## TmIr₃B₂ [No. 191]
r2SCAN results
plasma energy: 4.30 eV
Fermi-surface rms average of vF: 5.84 ×10⁵ m/s
electrical resistivity times electron MFP: 16.6 ×10⁻¹⁶ Ω m²
minimum plasma frequency: 3.29 eV
maximum plasma frequency: 5.82 eV
best-axis ρλ: 9.70 ×10⁻¹⁶ Ω m²

## Nb₁₁Co₄Ir₉ [No. 65]
r2SCAN results
DOS at EF: 0.47 per eV per atom

## K₇BaLu₂B₁₅O₃₀ [No. 155]
r2SCAN results
number of 4f electrons per lutetium atom in filled states: 14
occupied Lu 4f band center relative to the valence band maximum: -1.24 eV
number of 2p electrons per boron atom in filled states: 1.1
occupied B 2p band center relative to the valence band maximum: -4.66 eV
number of 2p electrons per oxygen atom in filled states: 5.0
occupied O 2p band center relative to the valence band maximum: -2.62 eV

## Ti₃CPN [No. 164]
r2SCAN results
bare Drude plasma energy: 2.57 eV
unscreened plasma energy (minimum over polarisation directions): 2.39 eV
lowest plasmon energy: 21.82 eV
plasmonic FOM (−Re ε/Im ε) at 633 nm: 0.28
solar absorptance of an opaque sample: 39 %
daylight transmission at 10 nm thickness: 26 %

## C₁₀H₈N₈Pt [No. 15]
r²SCAN+rVV10 shifted to the HSE06 gap results
direct absorption edge (α = 1 μm⁻¹): 2.89 eV
calculated absorption onset relative to the band gap: 0.02 eV
direct absorption edge (α = 10 μm⁻¹): 3.12 eV
α_dir(589 nm): 0.00 per μm
ideal solar cell efficiency η (thickness L = 0.5 μm, direct absorption): 5.3 %

## Hf₅Nb [No. 189]
r2SCAN results
E_f: 0.09 eV per atom

## Mg30CoTiO32 [P4/mmm]
r²SCAN+U results
magnitude of e²qQ/h at the Ti site: 13.7 MHz
highest-frequency Ti NQR line: 2.94 MHz

## EuSi₆ON₈ [No. 44]
r2SCAN results
mean atomic volume: 11.9 Å³/atom

## Sc4Ni5Al [P4/mmm]
r2SCAN results
EFG tensor eigenvalue Vzz for Al: -0.74 ×10²¹ V/m²
Al quadrupolar asymmetry parameter ηQ: 0.00
magnitude of e²qQ/h at the Al site: 2.62 MHz
highest-frequency Al NQR line: 0.787 MHz

## potassium gallium hydride (KGaH₄) [No. 137]
r2SCAN results
VB1–VB2 splitting: 0.00 eV

## BaPb₄S₅ [No. 71]
r²SCAN+rVV10 results
conduction-band density-of-states effective mass: 0.86 m_0
effective density of states for electrons at T = 300 K: 2e+19 cm⁻³
spacing of the two lowest CBs: 0.13 eV
hole effective mass: 0.32 m_0
hole density-of-states effective mass: 0.67 m_0
300 K effective density of valence-band states NV: 1.4e+19 cm⁻³

## LuSc₂Pd₄Si₄ [No. 71]
r2SCAN results
CIELAB lightness: 75
CIELAB a* (+ red, − green): -1
yellowness (b*): 3
chroma C*: 3